r2SCAN+rVV10 run on amorphous InGaZnO4 with 6.9 OH per nm², band of the antisymmetric Si-Cl stretch of Cl bonded to Si (3 modes per cell) at the reacting site before the step O-Si(SiCl3)Cl2* + H2O → O-Si(SiCl3)Cl(OH)* + HCl (earlier: Si2Cl6 binds at O-H and loses Cl as HCl; SiCl3 = trichlorosilyl), 1.2 nm² cell (remark: one small patch, and a learned potential made the glass) finished: d_avg of the bonds involved in the stretching mode = 2.051 angstrom, Cartesian interatomic force constant along the bond = 14.4 eV/Å², band composition (share of the assigned motion) = 78 %
ωB97M-V//r2SCAN+rVV10 run on rutile SnO₂(110) fluorinated to a coverage of 9.3 F atoms/nm², reaction Sn* + 4 F* + 4 Si(CH3)3(OCH3)(g) → Sn vacancy + Sn(OCH3)4(g) + 4 SiF(CH3)3(g) at a top Sn atom (originally bonded to 5 O and 1 F), periodic surface cell, 1.29 nm² in area (remark: r2SCAN+rVV10 missed its lab check on which materials etch; sensitive to the slab's thickness) finished: ΔE_rxn per atom removed (overall reaction) = 5.10 eV
r2SCAN+rVV10 run on Hf₀.₅Zr₀.₅O₂:Ag (Pca2₁, 6.25% cation-site substitution, 4.69% of O sites vacant for charge balance), 0 GPa, Hf₁₅Zr₁₅Ag₂O₆₁ quasirandom supercell, single configuration finished: volume per cation site = 33.67 Å3, avg. polar displacement of anions vs. ideal fluorite lattice sites = 0.226 angstrom
rev-vdW-DF2 run on MoOBr₄ on Si-terminated Mo₅Si₃(110) (remark: this method missed its lab check on binding energies) finished: ΔG of adsorption at 200 °C and a pressure of 10 Pa, harmonic adsorbate model = -2.39 eV, ΔG of adsorption at 300 °C and a pressure of 10 Pa, harmonic adsorbate model = -2.10 eV, ΔG of adsorption at 400 °C and a pressure of 10 Pa, harmonic adsorbate model = -1.81 eV
RPBE//rev-vdW-DF2 run on conversion of adsorbed HCHO to adsorbed HCO plus adsorbed hydrogen on Ru(0001) covered beforehand by 0.6 p-cymene per nm², 1.59 nm² cell, cymene: p-cymene (remark: an adsorbed state may be short-lived) finished: Ea,rev (from separately adsorbed products) = 0.51 eV
DFT (r2SCAN) run on excess La atom in non-crystalline GeO₂, charge state +1, ground-state site in each structural model, averaged over models (remark: a learned potential made the glass) finished: net Bader charge of La = 2.26 e, total magnetization = 0.0 μB
r2SCAN+rVV10 run on clean GaSb(110) surface, etch step (*Cl)(*SbCl)GaCl2 → the surface without it + GaCl3(g) (GaCl3 leaving; once the site has reacted with 3 Cl2), periodic surface cell, 1.58 nm² in area (remark: not checked against measurements; it's only for a move to another site; other bonds change too; the saddle may be that of another motion) finished: Ea from an intermediate = 0.74 eV, backward barrier from the adsorbed product state = 1.24 eV, highest overall barrier between any state and a later state, with the desorption step counted = 1.54 eV
hybrid DFT (HSE06) run on baddeleyite (ZrO₂), nearest-neighbor N_O–Al_Zr pair, global-minimum configuration found for each charge state (remark: not checked against measurements) finished: hydrostatic strain-induced shift in formation energy for charge state q = +2 at ΔV/V = -1.5%, with EF at the valence band maximum = -29 meV, hydrostatic strain-induced shift in formation energy for charge state q = +2 at ΔV/V = +1.5%, with EF at the valence band maximum = 4 meV, strain-induced shift in formation energy under -2% in-plane biaxial strain on (001), q = +2, EF = E_VBM = -8 meV, strain-induced shift in formation energy under +2% in-plane biaxial strain on (001), q = +2, EF = E_VBM = -168 meV, strain-induced shift in formation energy for charge state q = +2 with EF at the valence band maximum, uniaxial stress along [100], ε = -1% = 30 meV, strain-induced shift in formation energy for charge state q = +2 with EF at the valence band maximum, uniaxial stress along [100], ε = +1% = -40 meV
DFT-PBEsol run on (Be, Hf)-codoped w-GaN with Be on 4.17% and Hf on 4.17% of cation sites, cell relaxed to zero stress, single Ga₄₄Be₂Hf₂N₄₈ SQS, all units switched together via the layered hexagonal phase (remark: the same calculation in r2SCAN+rVV10 missed its lab check; real films switch at far lower fields) finished: forward-switching intrinsic Ec, from the steepest gradient of the energy–polarization path = 33.6 MV/cm, intrinsic coercive field from the maximum slope of the switching path, backward = 32.7 MV/cm
rev-vdW-DF2 run on AlH₂(CH₃) on the Al/Cu-terminated η2-CuAl(001) surface, with a the longest and b the shortest cell axis finished: change in zero-point vibrational energy (ZPVE) upon adsorption = 0.09 eV, q_ads (Bader) = -0.54 e, work-function difference between the surface with and without the adsorbate, one adsorbate per 1.23 nm² = 0.06 eV, highest adsorbate normal-mode frequency (harmonic approximation) = 3018 cm⁻¹
ωB97M-V/C-PCM//B3LYP-D4 run on aqueous silicon–carbon bond hydrolysis facilitated by 1,2-diaminoethane in the Si(OH)₂F–CH₃ cluster representing a low-κ organosilicate, 3 extra explicit H2O, [etchant] = 1 M, associative pathway (remark: this method missed its lab check; the change with temperature is unreliable) finished: per-bond log10 TST rate (rate in s⁻¹) for 1 M etchant at T = 80 °C = -8.0
RPBE on r2SCAN geometries run on Ni2Al3 (space group P-3m1), Hf migration by the vacancy mechanism, starting from Hf on Ni's site and a vacancy of Ni, whose lowest pair has Hf moved to Al's site, rich limits set by the pure elements or spontaneous vacancies, ignoring other compounds (remark: the same calculation in r2SCAN missed its lab check; may not be converged with the cell's size; an upper bound; diffusion in real samples may be far faster) finished: Q with thermal equilibrium vacancies (Ni-rich limit) = 2.49 eV, Q with thermal equilibrium vacancies (Al-rich limit) = 1.01 eV
hybrid DFT (HSE06) run on C (space group Fd-3m, cubic), nearest-neighbor Cᵢ–Si_C pair, charge +1, spin 1/2, about Cs symmetry, nucleus: C with 4 C at 1.51 to 1.55 Å, 2.3 Å from the atom with the most spin, mean of 2 alike finished: A(¹³C) principal value (smallest in magnitude) = 26.4 MHz, ¹³C hyperfine tensor eigenvalue with the second-largest absolute value = 27.1 MHz, principal ¹³C hyperfine coupling constant of largest magnitude = 40.3 MHz, core-polarization correction to the ¹³C Fermi-contact hyperfine coupling = -3.87 MHz
DFT-PBEsol run on diffusion of the interstitial C along the coincidence interface of tetragonal MoSi2(110) with Ti(0001), commensurate 4:9 supercell, rotated 0.1°, with Ti strained 2.8%/2.5% (remark: the same calculation in r2SCAN missed its lab check; an idealized interface; the defect probably lies lower away from the interface) finished: segregation energy relative to the same defect in bulk MoSi₂ (negative = favourable) = -5.10 eV
B3LYP-D4/C-PCM run on hydrolysis of the Si-P bond of SiF₃-PH₂ (a cluster model of phosphorus-doped silicon) in aqueous solution, associative reaction in pure water with 3 more waters included explicitly (remark: this method missed its lab check) finished: Gibbs energy change at 25 °C on going from the structure at the foot of the ωB97M-V barrier to the one at its top = 34.8 kJ/mol
PBEsol + Landauer transport run on O at the Σ13(510)[001] symmetric tilt GB in bcc W, interstitial solute, 1.3×10¹⁴ atoms/cm² (remark: the same calculation in r2SCAN missed its lab check on pure metals' clean boundaries; may not be converged) finished: RA_doped − RA_clean = 0.197 fΩ m², AR = 0.952 fΩ m², average probability of electron reflection = 47.8 %, Landauer conductance divided by cross-sectional area = 0.5021 ×10¹⁵ S/m²